Simulation summary

r²SCAN+rVV10//rev-vdW-DF2 run on adlayer of RuCp on Ru(10-11), periodic surface cell of 1.59 square nanometres (remark: not checked against measurements) finished: mean formation energy per adsorbate (4.4 per nm², against Ru(s), CH4(g) and H2(g)) = 5.51 eV
r²SCAN+rVV10//rev-vdW-DF2 run on adlayer of EtCp on Co/Si-terminated CoSi(100), periodic surface cell of 1.56 square nanometres (remark: not checked against measurements; lies above a mixture of thinner and denser layers in rev-vdW-DF2; the slab's lower magnetic state isn't used) finished: mean formation energy per adsorbate (3.2 per nm², against CH4(g) and H2(g)) = 7.07 eV
r²SCAN+rVV10//rev-vdW-DF2 run on layer of atomic phosphorus adsorbed on the silicon-terminated (10-11) face of hexagonal MoSi2, periodic surface cell of 1.07 square nanometres (remark: not checked against measurements; at best metastable in rev-vdW-DF2) finished: mean formation energy per adsorbate (16.9 per nm², against PH3(g) and H2(g)) = -0.26 eV
r²SCAN+rVV10//rev-vdW-DF2 run on Si-covered NiSi(111) surface with Ni/Si termination (atomic Si adlayer), periodic surface cell of 1.16 square nanometres (remark: not checked against measurements; at best metastable in rev-vdW-DF2) finished: mean formation energy per adsorbate (13.8 per nm², against SiH4(g) and H2(g)) = -0.12 eV, mean formation energy per adsorbate (15.5 per nm², against SiH4(g) and H2(g)) = -0.02 eV
optB88-vdW//rev-vdW-DF2 run on an adlayer of acac on Si-terminated MnP-type RhSi(011) (axes b < a < c), 1.58 nm² cell, acac: acetylacetonate (remark: not checked against measurements) finished: mean formation energy per adsorbate (0.6 per nm², against CH4(g), H2O(g) and H2(g)) = 3.45 eV, mean formation energy per adsorbate (1.3 per nm², against CH4(g), H2O(g) and H2(g)) = 3.44 eV, mean formation energy per adsorbate (1.9 per nm², against CH4(g), H2O(g) and H2(g)) = 3.43 eV, mean formation energy per adsorbate (2.5 per nm², against CH4(g), H2O(g) and H2(g)) = 3.41 eV, mean formation energy per adsorbate (3.2 per nm², against CH4(g), H2O(g) and H2(g)) = 3.66 eV
optB88-vdW//rev-vdW-DF2 run on adlayer of IrCp on Ir(211), periodic surface cell of 1.09 square nanometres (remark: not checked against measurements; a forced packing, past saturation) finished: mean formation energy per adsorbate (5.5 per nm², against Ir(s), CH4(g) and H2(g)) = 6.14 eV
optB88-vdW//rev-vdW-DF2 run on CH3C adlayer on the Rh(211) surface, periodic surface cell of 1.07 square nanometres (remark: a forced packing, past saturation) finished: mean formation energy per adsorbate (12.2 per nm², against CH4(g) and H2(g)) = 2.15 eV
rev-vdW-DF2 run on CN(ads) on TiN(100), mixed N–Ti termination, periodic surface cell of 1.07 square nanometres (remark: not checked against measurements) finished: mean formation energy per adsorbate (0.9 per nm², against CH4(g), NH3(g) and H2(g)) = 2.32 eV, mean formation energy per adsorbate (1.9 per nm², against CH4(g), NH3(g) and H2(g)) = 2.40 eV, mean formation energy per adsorbate (2.8 per nm², against CH4(g), NH3(g) and H2(g)) = 2.47 eV, mean formation energy per adsorbate (3.7 per nm², against CH4(g), NH3(g) and H2(g)) = 2.55 eV, mean formation energy per adsorbate (4.7 per nm², against CH4(g), NH3(g) and H2(g)) = 2.62 eV, mean formation energy per adsorbate (5.6 per nm², against CH4(g), NH3(g) and H2(g)) = 2.68 eV
RPBE//rev-vdW-DF2 run on adlayer of Me-amd on Sc/Si-terminated ScSi(010) (axes c < a < b), 1.16 nm² cell, Me-amd: N,N'-dimethylacetamidinate (remark: not checked against measurements) finished: mean formation energy per adsorbate (0.9 per nm², against CH4(g), NH3(g) and H2(g)) = 3.73 eV, mean formation energy per adsorbate (1.7 per nm², against CH4(g), NH3(g) and H2(g)) = 3.78 eV, mean formation energy per adsorbate (2.6 per nm², against CH4(g), NH3(g) and H2(g)) = 3.90 eV, mean formation energy per adsorbate (3.4 per nm², against CH4(g), NH3(g) and H2(g)) = 4.11 eV
optB88-vdW//rev-vdW-DF2 run on CH3C adlayer on the Mo(110) surface, periodic surface cell of 1.12 square nanometres (remark: a forced packing, past saturation) finished: mean formation energy per adsorbate (11.6 per nm², against CH4(g) and H2(g)) = 1.87 eV
optB88-vdW//rev-vdW-DF2 run on SiCl adlayer on the Si-terminated NbSi2 (10-12) facet, periodic surface cell of 1.53 square nanometres (remark: not checked against measurements) finished: mean formation energy per adsorbate (0.7 per nm², against SiH4(g), HCl(g) and H2(g)) = -1.55 eV, mean formation energy per adsorbate (2.6 per nm², against SiH4(g), HCl(g) and H2(g)) = -1.59 eV, mean formation energy per adsorbate (3.9 per nm², against SiH4(g), HCl(g) and H2(g)) = -1.58 eV, mean formation energy per adsorbate (7.8 per nm², against SiH4(g), HCl(g) and H2(g)) = -1.30 eV, mean formation energy per adsorbate (8.5 per nm², against SiH4(g), HCl(g) and H2(g)) = -1.22 eV
r²SCAN+rVV10//rev-vdW-DF2 run on F adlayer on the Si-terminated C54 TiSi2(111) surface, periodic surface cell of 1.36 square nanometres (remark: not checked against measurements; the surface itself rearranges; at best metastable in rev-vdW-DF2; lies above a mixture of thinner and denser layers in rev-vdW-DF2; may be far too high, as forms that rebuild the surface were set aside) finished: mean formation energy per adsorbate (13.2 per nm², against F2(g)) = -4.10 eV